rev-vdW-DF2//r2SCAN+rVV10 run on bare (111) face of copper, reaction RuCp2 → C10H9Ru* + H* (by C-H scission; RuCp2 = bis(cyclopentadienyl)ruthenium), 0.88 nm² supercell (remark: not checked against measurements) finished: ΔE_rxn (separated reactants → adsorbed products, surface annealed) = -0.23 eV
harmonic transition-state theory on r2SCAN+rVV10//rev-vdW-DF2 run on the reaction CH3N(C)CH2C* → CH3NC* + CH2C* on Al/Co-terminated CoAl(110) (remark: the same calculation in rev-vdW-DF2 missed its lab check on barriers; the energy of spin polarization is rev-vdW-DF2's; the slab's lower magnetic state isn't used) finished: decadic logarithm of the forward rate coefficient in s⁻¹ at 200 °C = 2.8, decadic logarithm of the forward rate coefficient in s⁻¹ at 300 °C = 4.9, decadic logarithm of the forward rate coefficient in s⁻¹ at 400 °C = 6.3, common logarithm of the rate constant of the back reaction in s⁻¹ per site, at 300 °C and unit coverages = 0.1
r2SCAN meta-GGA run on monoclinic hafnium oxide, vacancy–lanthanum defect pair (V_O–La_Hf), oxygen site having 3 hafnium neighbours, mean distance 2.08 Å, excess of spin-up over spin-down worth 0 μB at charge +1 and 1 μB at charge 0 (remark: the host also self-traps holes; such energies were too low in their lab check) finished: vertical photoluminescence energy for hole capture at charge 0 = 2.01 eV, vertical absorption energy for exciting a valence band electron to the defect at charge +1 = 4.35 eV
RPBE run on hcp ruthenium in P6₃/mmc, hexagonal, substitutional hafnium atom (remark: the same calculation in PBEsol missed its lab check) finished: Ω_rel = 6.7 Å3, slope of the defect formation energy versus biaxial strain in the (001) plane (tensile positive) = -144 meV/%, dE_f/dε (uniaxial stress ∥ [100], tensile ε > 0) = -54 meV/%
r2SCAN+rVV10 run on AlMe adsorbed on α-cristobalite SiO2(101) with 4.9 single silanols per nm², adsorbed without dissociation, 0.61/nm² finished: Q_Bader(adsorbate), net = 0.27 e, vacuum level shift upon adsorption = 0.19 eV
r2SCAN+rVV10 run on bare Mo(110), reaction Ru(EtCp)2 → C14H17Ru* + H* (by C-H scission; Ru(EtCp)2 = bis(ethylcyclopentadienyl)ruthenium) at a full inhibitor layer of trimethoxy(propyl)silane (bound by Si(nPr)(OMe)3 → SiC5H13O2* + CH2O* + ½ H2; 2.0 per nm²), less one molecule per cell,, 1.54 nm² cell finished: TS bond length of the reacting C–H pair = 1.43 Å, TS bond length of the reacting H–Mo pair = 2.31 Å, TS bond length of the reacting C–Mo pair = 3.46 Å
HSE06+D3(BJ)//r2SCAN+rVV10 run on a 2-atom In cluster on Si(100)-(2×1), with one H on each dimer atom, lowest form found, unreacted with the surface (remark: the same calculation in r2SCAN+rVV10 missed its lab check; rests on an intact structure that is metastable against reacting with the surface; the program warned about an electronic state; the flat form isn't level) finished: Eb = [n E_adatom/slab − E_cluster/slab − (n − 1) E_slab]/n = 0.13 eV, energy to remove one atom from the cluster as an isolated adatom = 0.26 eV, average energy per atom needed to remove all atoms of the cluster from the surface to vacuum as free atoms = 1.46 eV
binary-encounter-Bethe (BEB) theory on Hartree-Fock orbitals with an ωB97M-V threshold run on gaseous SiI(NMe2)3, name: tris(dimethylamino)iodosilane (remark: not checked against measurements) finished: peak value of the total electron ionisation cross-section Q_ion = 31.5 Å², peak position of the electron-impact ionization cross section = 70 eV
transition-state theory on r2SCAN+rVV10 run on adsorbate-free α-Al₂O₃(0001), etch step CHF3(g) → CF2 (near the surface, with no covalent bond to it) + F (on 1 Al) + H (on 1 O) (CHF3 breaking its C-F bond), 1.37 nm² surface cell (remark: not checked against measurements) finished: log10(rate/s⁻¹) per free site, from the gas at 1 Torr and 250 °C = 4.5, log10(rate/s⁻¹) per free site, from the gas at 1 Torr and 600 °C = 3.6, base-10 logarithm of the forward rate constant in s⁻¹ at 25 °C, with the adsorbed state as the initial state = 4.7, base-10 logarithm of the forward rate constant in s⁻¹ at 250 °C, with the adsorbed state as the initial state = 8.1, base-10 logarithm of the forward rate constant in s⁻¹ at 600 °C, with the adsorbed state as the initial state = 10.0
ωB97M(2)//PBE0-D3(BJ) run on gas-phase reaction RuH2(PF3)4 → Ru(PF3)4 + H2 (remark: not checked against measurements) finished: reaction enthalpy at 298 K = 164.1 kJ/mol
HSE06 hybrid DFT run on 4H-silicon carbide in P6₃mc, hexagonal, hydrogen–phosphorus defect pair (Hᵢ–P_Si), 4H polytype, charge +1, spin 1/2, on the hexagonal site of Si, about C3v symmetry, nucleus: P with 1 H at 1.75 Å and 3 C at 1.77 Å, part of the defect and with the most spin (remark: this charge is never the stable one; the isotropic part lacks core polarization) finished: isotropic ³¹P hyperfine coupling constant = 442 MHz, ³¹P anisotropic hyperfine coupling constant b (A∥ = a + 2b) = 196 MHz
CCSD(T)//ωB97X-D3(BJ) run on gas-phase DEA reaction WHCl₄ + e⁻ → WCl₄ + H⁻ (remark: not checked against measurements) finished: Eth (thermochemical, 0 K) = 1.19 eV
rev-vdW-DF2 run on Ag in place of one Rh atom 2.2 Å below the Rh(111) surface finished: Ag height above the topmost atoms of the clean surface = -2.16 Å, Ag offset from the lattice site = 0.00 Å, d_min(Ag–Rh) = 2.72 Å, QTAIM charge of Ag = 0.06 e, maximal displacement magnitude among host atoms = 0.06 Å
RPBE ΔSCF on r2SCAN+rVV10 geometries run on (2×2)-O_fcc/Ir(111) at θ_O = 0.25, surface Ir atom (bonded to 9 Ir, and to N of the adsorbate; 1.0 Å below the adsorbate-free surface's top heavy atom; one of 2 alike) beside intact adsorbed Zr(NMe2)4, adsorbate coverage of 0.98 per nm² (remark: its lab check passed, but had no case like this) finished: Ir 4f7/2 binding energy (referenced to the Fermi level, calibrated to one measured line) = 60.46 eV, ΔEB(Ir 4f7/2) relative to the substrate line = -0.35 eV
r2SCAN+rVV10 run on tetragonal Hf₀.₅Zr₀.₅O₂ in P42/nmc with Gd at 6.25% and Ce at 3.12% of the cation sites and O vacancies at 1.56% of the O sites for charge neutrality, cell and ions relaxed to zero stress, single Zr₁₅Hf₁₄Gd₂CeO₆₃ SQS cell (remark: not checked against measurements) finished: ⟨ε∞⟩ = 4.96
r2SCAN ΔSCF on r2SCAN+rVV10 geometries run on clean (110)-oriented RuAl surface, surface Ru atom (bonded to 6 Al and 4 Ru, and to Cl of the adsorbate; level with the adsorbate-free surface's top heavy atom; one of 2 alike) beside reacted SOCl2 (split into OS (on Al and Ru) and 2 × Cl (on Al and Ru)), adsorbate coverage of 1.00 per nm² (remark: its lab check passed, but had no case like this; other products may be lower) finished: ΔEB(Ru 3d5/2) relative to the substrate line = -0.03 eV, Ru 3d5/2 BE shift from the substrate line (initial-state part only) = 0.08 eV, final-state contribution to the Ru 3d5/2 core-level shift relative to the substrate peak = -0.11 eV
DD-r2SCAN + one-dimensional multiphonon theory with HSE06 coupling run on hafnium silicate in I4₁/amd, tetragonal, phosphorus on the silicon site, total magnetic moment 0 μB for q = -1 and 1 μB for q = -2 (remark: it has rearranged away from the named sites; one charge is never the lowest (negative U); from an extrapolated curve; the repulsion is overstated; such values missed their lab check badly, and real capture can be far faster) finished: electron trapping cross-section at 300 K, direct multiphonon mechanism, trap charge -1 before capture = 1.6e-24 cm²
r2SCAN+rVV10 run on m-phase Hf₀.₅Zr₀.₅O₂ with P21/c symmetry, coherent with the (001) plane of the polar phase at +2% biaxial strain, in its own most stable orientation, one SQS supercell (Hf₁₆Zr₁₆O₆₄) finished: mean atomic charge of Hf from Bader analysis = 2.72 e, mean atomic charge of Zr from Bader analysis = 2.69 e, mean atomic charge of O from Bader analysis = -1.35 e
r2SCAN meta-GGA run on amorphous 2:1:2 indium-gallium-zinc oxide, O atom (bonded to 1 Ga and 2 Zn; 3.47 Å from the defect) at an O vacancy holding one H (charge +1; as H on metal; the missing O was bonded to 1 In and 2 Ga; nearest metals Ga at 2.1 Å, Ga at 2.4 Å, In at 2.7 Å, Zn at 3.2 Å and Zn at 3.2 Å) (remark: such values missed their lab check; a learned potential made the glass) finished: ¹⁷O quadrupolar coupling constant C_Q = 5.70 MHz, quadrupolar asymmetry parameter ηQ = 0.27
GGA-PBEsol run on Al vacancy on Al-terminated Cmmm Al2Ti(110), no reconstruction, termination of lowest surface energy, lattice parameters a < b (remark: not checked against measurements; this ideal face wouldn't be stable in equilibrium) finished: E_f^eff at 300 °C (relative to stoichiometric bulk) = 0.21 eV
HSE06 on r2SCAN geometries run on amorphous In-Zn oxide (In:Zn = 1:1), Zn atom (neighbours O at 1.89, 1.90, 1.98 and 2.37 Å; nearest metal Zn at 2.81 Å; 2.37 Å from the defect) at interstitial H (charge +1; as a hydroxyl; nearest metals Zn at 2.4 Å, Zn at 2.6 Å, In at 2.6 Å, In at 2.8 Å and In at 3.0 Å) (remark: such values missed their lab check; a learned potential made the glass) finished: electric quadrupole interaction constant C_Q(⁶⁷Zn) = 39.7 MHz, quadrupolar asymmetry parameter ηQ = 0.45
RPBE on rescaled rev-vdW-DF2 geometries run on Pt in place of one Si atom 2.7 Å below the Si-terminated hexagonal MoSi2(10-11) surface (remark: the same calculation in rev-vdW-DF2 missed its lab check on pure metals) finished: formation energy of substitutional Pt on the Si site (referenced to the elemental solids) = 0.86 eV, ΔE_seg (this site minus the equivalent site at 4.5 Å depth) = -0.40 eV
PBEsol on rescaled r2SCAN geometries run on cobalt monosilicide in P2₁3, cubic, self-supporting film (orientation (100), thickness 1.75 nm), 32 atomic layers, both surfaces Co/Si-terminated and cut 1.32 Å above the next Co/Si plane, T = 300 K, transport along the higher-conductivity in-plane <100> direction (remark: not checked against measurements; functionals differ widely on its moments) finished: ballistic conductance per unit width for a Fermi level shift of -0.2 eV = 5.04 G₀/nm, ballistic conductance per unit width for a Fermi level shift of -0.1 eV = 4.83 G₀/nm, ballistic conductance per unit width for a Fermi level shift of +0.1 eV = 5.67 G₀/nm, ballistic conductance per unit width for a Fermi level shift of +0.2 eV = 6.38 G₀/nm
harmonic transition-state theory on RPBE//rev-vdW-DF2 run on reaction cyclo[C(CH2CH3)(Si)CHCHCHCH]* → (EtCp)* + Si* on Ni-terminated δ-Ni2Si(100) (axes b < a < c) finished: decadic logarithm of the forward rate coefficient in s⁻¹ at 200 °C = 7.0, decadic logarithm of the forward rate coefficient in s⁻¹ at 300 °C = 8.2, decadic logarithm of the forward rate coefficient in s⁻¹ at 400 °C = 9.0
scalar-relativistic CCSD(T) run on isolated neutral Rh–Bi diatomic system, collision: head-on, energy: CM frame, electronic state: lowest found (remark: not checked against measurements; lacks spin-orbit coupling, which matters here) finished: minimum approach distance at an energy of 1 eV = 1.965 Å, minimum approach distance at an energy of 3 eV = 1.888 Å, minimum approach distance at an energy of 10 eV = 1.734 Å, minimum approach distance at an energy of 30 eV = 1.535 Å, minimum approach distance at an energy of 100 eV = 1.271 Å
HSE06 hybrid DFT run on rutile tin dioxide, tungsten on the tin site, most stable geometry for each charge state (remark: not checked against measurements) finished: (2+/+) defect level above the top of the valence band = 2.05 eV, pressure coefficient of the energy separation from the VBM up to the (+2/+1) level = 0 meV/GPa, ∂(E_CBM − ε(+2/+1))/∂P = 55 meV/GPa
dielectric-dependent range-separated hybrid r2SCAN run on interstitial Li inside the layer in free-standing monolayer 2H-MoSe2 (remark: the same atoms are lower as another defect; such values missed their lab check) finished: (0/-) defect level above the top of the valence band = 1.81 eV, (0/-) defect level below the bottom of the conduction band = 0.62 eV, vacuum-aligned ε(0/-1) = -4.17 eV
r2SCAN with spin–orbit coupling run on scandium osmium boride (ScOs₃B₄) in Cmcm, orthorhombic, r2SCAN-relaxed structure, a < c < b finished: specific Sharvin conductance, (111) plane = 0.318 ×10¹⁵ S/m²
ωB97M-V//ωB97X-D3(BJ) run on gas-phase electron-impact dissociative ionization e + SiFClI → SiFCl⁺ + I + 2e (remark: not checked against measurements) finished: Eth (thermochemical, 0 K) = 11.18 eV
transition-state theory on ωB97M-V//r2SCAN+rVV10 run on amorphous Si₃N₄ with 4.3×10¹⁴ cm⁻² NH₂ and 4.3×10¹⁴ cm⁻² NH, reaction N-H* + PH2(tBu) → N-PH2* + isobutane (PH2(tBu) = (tert-butyl)phosphine), 1.16 nm² slab cell, gas phase at 10 Pa (remark: r2SCAN+rVV10 missed its lab check on sticking probabilities; its edge-sharing tetrahedra may be unusually reactive; one patch of a glass that a learned potential made; the slab has a lower form; with estimated vibrations) finished: log10 of the rate constant from the adsorbed state in s⁻¹ at 250 °C = -17.4
GGA-PBEsol run on Ir_4 on TiN(111):NH, with NH in all sites of the next N layer, prior to any reaction with the substrate (remark: the same calculation in r2SCAN+rVV10 missed its lab check; a lower flat form between the capping groups may have been missed; rests on an intact structure that is metastable against reacting with the surface; an idealized termination) finished: energy of the heaped or upright form less the flat-lying form = -2.14 eV
vdW-DF2 run on Sn(NMe2)4 adsorbed on bare Co(0001), coverage 0.68 per nm², intact (remark: at best metastable, as a reacted form is lower in r2SCAN+rVV10) finished: shortest bond from adsorbate N to surface Co = 2.35 Å